DFT results

[HSE06 ΔSCF on r2SCAN+rVV10 geometries] (-111)-oriented monoclinic HfO2 after surface hydroxylation (2.3 × 10¹⁴ terminal and 2.3 × 10¹⁴ bridging OH groups/cm²), Cl atom (in Cl2Hf; bonded to Hf, and to Hf of the surface) of the adsorbed product of the step O-H* + O-HfCl3* → (O)2HfCl2* + HCl (earlier: HfCl4 binds at O-H and loses Cl as HCl), adsorbed at a surface density of 0.76 × 10¹⁴ per cm² (remark: not checked against measurements; the product may have lower forms): ΔE_B(Cl 2p3/2) relative to Hf-bonded Cl in HfCl4 gas = -1.47 eV
[r2SCAN ΔSCF on r2SCAN+rVV10 geometries] Mo(110) (clean surface), Cl atom (bonded to 3 Mo of the surface) of the adsorbed product of the step BCl3 → BCl2* + Cl*, adsorbed at a surface density of 0.89 × 10¹⁴ per cm² (remark: not checked against measurements; the product may have lower forms): ΔBE(Cl 2p3/2) vs. Cl bonded to B in BCl3(g) (adsorbate-free surface work function Φ added) = -2.83 eV, initial-state contribution to the chlorine 2p3/2 chemical shift from chlorine bonded to boron in BCl3 vapour, corrected by adding the adsorbate-free substrate's work function = 0.59 eV, final-state term of ΔBE(Cl 2p3/2) vs. Cl bonded to B in gas-phase BCl3, after adding the work function Φ of the adsorbate-free surface = -3.42 eV
[r2SCAN ΔSCF on r2SCAN+rVV10 geometries] SiO2(101) (α-cristobalite, OSiMe3: 2.4 nm⁻², OH: 2.4 nm⁻²), Cl atom (bonded to Zr; accepting an H bond from O; one of 4 alike) of intact adsorbed ZrCl4, adsorbed at a surface density of 0.61 × 10¹⁴ per cm² (remark: not checked against measurements; one of several forms of this termination): ΔE_B(Cl 2p3/2) relative to Zr-bonded Cl in ZrCl4 gas = -1.96 eV, initial-state contribution to the Cl 2p3/2 core-level shift relative to Cl bonded to Zr in gas-phase ZrCl4 = -1.05 eV, final-state term of ΔBE(Cl 2p3/2) vs. gas-phase ZrCl4 (reference Cl bonded to Zr) = -0.91 eV
[HSE06 ΔSCF on r2SCAN+rVV10 geometries] non-crystalline Al2O3 carrying 7.2 OH per nm² of surface, Cl atom (bonded to In; Cl-In 2.45 Å) of intact adsorbed InCl3, adsorbed at a surface density of 0.90 × 10¹⁴ per cm² (remark: not checked against measurements; one small patch, and a learned potential made the glass; the surface is metastable, as it has a lower form; a bond of the surface opens): ΔE_B(Cl 2p3/2) relative to In-bonded Cl in InCl3 gas = -2.62 eV
[RPBE ΔSCF on r2SCAN+rVV10 geometries] Ru(0001) (clean surface), Cl atom (bonded to 3 Ru of the surface; one of 2 alike) of the adsorbed product of the step TiCl3* → TiCl2* + Cl* (earlier: TiCl4 dissociates at its bond to Cl), adsorbed at a surface density of 0.99 × 10¹⁴ per cm² (remark: not checked against measurements; the product may have lower forms): ΔBE(Cl 2p3/2) vs. Cl bonded to Ti in TiCl4(g) (adsorbate-free surface work function Φ added) = -2.12 eV
[RPBE ΔSCF on r2SCAN+rVV10 geometries] bare RuAl(110), Cl atom (in Cl3W; bonded to W, and to Ru of the surface) of reacted WCl5 (split into Cl3W (on Al and Ru) and 2 × Cl (on Al and Ru)), coverage 1.00 per nm² (remark: not checked against measurements; other products may be lower): ΔBE(Cl 2p3/2) vs. Cl bonded to H in HCl(g) (adsorbate-free surface work function Φ added) = -4.08 eV
[r2SCAN ΔSCF on r2SCAN+rVV10 geometries] Si(111):H with a single H on every topmost Si atom, Cl atom (in ClMoO2; bonded to Mo) of the adsorbed product of the step Si-H* + MoO2Cl2 → Si-MoO2Cl* + HCl, adsorbed at a surface density of 0.87 × 10¹⁴ per cm² (remark: not checked against measurements; the product may have lower forms; less sure, as electrons probably drifted into a level that the hole pulls down): ΔE_B(Cl 2p3/2) relative to Mo-bonded Cl in MoO2Cl2 gas = -2.43 eV, final-state term of ΔBE(Cl 2p3/2) vs. gas-phase MoO2Cl2 (reference Cl bonded to Mo) = -1.83 eV
[RPBE ΔSCF on r2SCAN+rVV10 geometries] Ir(111) (clean surface), Cl atom (in Cl3Si; bonded to Si; one of 2 alike) of reacted Si2Cl6 (split into Cl2Si (on Ir), Cl3Si (on Ir) and Cl (on Ir)), adsorbed at a surface density of 0.98 × 10¹⁴ per cm² (remark: not checked against measurements; other products may be lower): ΔBE(Cl 2p3/2) vs. Cl bonded to Si in Si2Cl6(g) (adsorbate-free surface work function Φ added) = -2.09 eV